## titanium monosilicide (space group Pnma, #62), Rh on the Si site (Rh_Si), rich limits set by the pure elements or spontaneous vacancies, ignoring other compounds
r2SCAN results
remark: not checked against measurements
solution energy (Ti-rich, Rh from bulk Rh): -0.67 eV
solution energy (Si-rich, Rh from bulk Rh): 0.94 eV

## thermal ALD of ZrSi2 on Si-terminated ZrSi2(021) (axes c < a < b) from ZrBr4, then SiH4, doses: 10 Pa for 2 s then 100 Pa for 10 s, with 5 s purges
a mean-field microkinetic model on optB88-vdW//rev-vdW-DF2 (worse than guessing on published processes) results
remark: this model missed its lab check; some by-products' volatility is assumed; no growth of ZrSi2; that may be false, as this functional puts deposition too far uphill; not yet steady
net Si growth per cycle (200 °C): 0.00 atoms/nm²
net Zr growth per cycle (200 °C): 0.00 atoms/nm²

## amorphous Ga-Zn oxide (Ga:Zn = 1:1), Zn atom (bonded to 4 O; 2.95 Å from the defect) at an O vacancy (charge 0; the missing O was bonded to 2 Ga and 1 Zn; nearest metals Ga at 1.6 Å, Zn at 1.7 Å, Ga at 2.8 Å, Zn at 3.0 Å and Ga at 3.2 Å)
LAK on r2SCAN geometries results
remark: such values missed their lab check; a learned potential made the glass
quadrupole coupling C_Q of ⁶⁷Zn: 14.5 MHz

## F-covered bixbyite Y2O3(111) with 3.1 F atoms per nm², reaction Y* + 3 F* + 3 H2(g) → Y vacancy + YH3(g) + 3 HF(g) at a top Y atom (originally bonded to 3 O and 3 F), 1.94 nm² cell
RPBE//r2SCAN+rVV10 results
remark: r2SCAN+rVV10 missed its lab check on which materials etch
overall reaction energy per atom removed: 13.21 eV

## amorphous In-Ga-Zn-O (In:Ga:Zn = 5:1:6), O atom (bonded to 2 In and 2 Zn at 2.02 to 2.30 Å), defect-free, quenched sample 5
LAK on r2SCAN geometries results
remark: such values missed their lab check; a learned potential made the glass
quadrupole coupling C_Q of ¹⁷O: -2.29 MHz

## reaction MoO2(acac)2* + O* → MoO2(CH3C(O)CHC(CH2)O)(acac)* + OH* on Mo(111), acac: acetylacetonate
r2SCAN+rVV10//rev-vdW-DF2 results
remark: the same calculation in rev-vdW-DF2 missed its lab check
activation barrier from the separately adsorbed reactants: 0.79 eV

## In-Ga-O in the amorphous phase (In:Ga at. ratio 1:1), In atom (bonded to 5 O at 2.02 to 2.21 Å), defect-free, quenched sample 7
r2SCAN with semicore states results
remark: such values missed their lab check, which had only other elements; a learned potential made the glass; the sign means little, as η is near 1
quadrupole coupling C_Q of ¹¹⁵In: 404 MHz

## bare Co(0001), ordered monolayer of the carboxylic acid C12H24O3 (R-COOH → RCOO* + ½ H2, R = 11-hydroxyundecyl), 3.81 molecules per nm², 1 per cell
optB88-vdW on rev-vdW-DF2 geometries results
remark: this kind of calculation missed its lab check; such changes were mostly too negative; noisy by about 0.05 eV
change in work function on coating: -2.38 eV

## S adatom on Au(100)
PBEsol results
remark: the same calculation in r2SCAN+rVV10 missed its lab check on barriers
hopping diffusion barrier in the easiest direction: 0.510 eV

## amorphous In-Ga-Zn-O (In:Ga:Zn = 2:3:1), O atom (bonded to 1 In and 2 Ga; 3.11 Å from the defect) at an O vacancy (charge 0; the missing O was bonded to 2 In and 2 Ga; nearest metals Ga at 1.7 Å, In at 1.9 Å, Ga at 2.6 Å, In at 2.7 Å and Ga at 3.6 Å)
HSE06 on r2SCAN geometries results
remark: such values missed their lab check; a learned potential made the glass
quadrupole coupling C_Q of ¹⁷O: 6.34 MHz

## Rh(111) clean surface, reaction WF5* → WF4* + F* (further dissociation; following WF6 → WF5* + F*; the grafted W is bonded to three Rh of the surface), 0.99 nm² cell
RPBE//r2SCAN+rVV10 results
remark: not checked against measurements; its electronic state is in doubt; r2SCAN+rVV10's magnetism here may be an artefact
reaction energy: 0.08 eV

## disilicon dinitride oxide (space group Cmc2_1, #36), N vacancy complexed with Al on the Si site (V_N–Al_Si), in its lowest form at each charge
r2SCAN results
remark: not checked against measurements
relaxation volume (charge -1, Fermi level at the valence band top): 5.9 Å³
relaxation volume (charge -1, Fermi level at the conduction band bottom): -4.8 Å³

## Sc2O3 (amorphous), one triplet O2 molecule, at one cell's lowest site, centred 1.01 Å from the nearest atom of the undisturbed glass, closest contact O to Sc 2.21 Å
PBE0-D3(BJ) on r2SCAN+rVV10 geometries results
remark: not checked against measurements; a learned potential made the glass; bonds of the glass change; the search can miss sites where the gas takes an electron or reacts; the gas is partly an ion, which semilocal DFT favours; some of the gas's spin passes to the glass
solution energy (from the free gas, negative if bound): 1.90 eV

## initially bare WO3(001) (monoclinic phase), 1.8 O/nm² exchanged, 2 Br in for every O out, 1.08 nm² cell
r2SCAN+rVV10 results
shift of the vacuum level from the unmodified surface (against the potential deep in the slab): 0.21 eV

## barium-doped tetragonal Hf0.5Zr0.5O2 (space group P42/nmc) with Ba on 6.25% of its cation sites and compensating vacancies on 3.12% of its O sites, clamped to the polar phase's (001) plane at -2% biaxial strain, in its own lowest orientation, one quasi-random Hf15Zr15Ba2O62 cell
PBEsol results
remark: the same calculation in r2SCAN+rVV10 missed its lab check; the tetragonal cell is distorted, and is tetragonal only on average
energy relative to the polar Pca21 film: -4.3 meV per formula unit

## shorted capacitor of polar (Pca21) Hf0.5Zr0.5O2 (001) on Ti-ended TiN(111) and under Ta-ended TaN(111), 8 cation planes thick, ordered alloy, rock-salt TiN and rock-salt TaN strained to fit the film, abrupt single-domain model, polarization counted from cubic fluorite, at the top electrode
LDA on r2SCAN+rVV10 geometries results
remark: the same calculation in r2SCAN+rVV10 missed its lab check; an electrode reconstructed; includes any change in the interface's bonding
change in the electron barrier on polarization switching (pointing away from the electrode minus toward it): -0.73 eV